| crystal | symmetry | method | interband ε2 (0.5 eV) | interband ε2 (0.75 eV) | interband ε2 (1 eV) | interband ε2 (1.25 eV) | interband ε2 (1.5 eV) | interband ε2 (2 eV) |
|---|---|---|---|---|---|---|---|---|
| gold fluoride AuF | P21/m | r2SCAN+rVV10 | 4.7 | 4.1 | 3.8 | 4.1 | 4.9 | 8.4 |
| lanthanum selenide LaSe2 | P4/nmm | r2SCAN+rVV10 | 1.1 | 0.44 | 0.50 | 0.60 | 0.72 | 1.1 |